First-principles data

## ZnPt3Ca2Si4 (space group P-4m2, no. 115)
PBEsol + SOC results
superconducting gap Δ: 0.18 meV
relative width of the superconducting gap distribution: 16 %
London magnetic penetration depth: 50 nm
ξ: 490 nm
phonon-enhanced Sommerfeld coefficient: 14 mJ/(K² mol of formula units)
Fermi-level density of states g(EF) summed over spin: 0.39 per eV per atom